formula & symmetry & theory & spin-orbit-induced spin splitting in the valence band [meV] & linear-in-k valence-band spin-splitting parameter [eV Å] & conduction-band spin splitting Δc [meV] & conduction-band spin-splitting coefficient α [eV Å] \\
\hline
monoclinic Rb2Na2CeS4 & C2/m & r²SCAN + SOC & 0.00 & 0.00 & 0.00 & 0.00 \\
clinoenstatite (MgSiO3) & P21/c & r²SCAN + SOC & 0.00 & 0.00 & 0.00 & 0.00 \\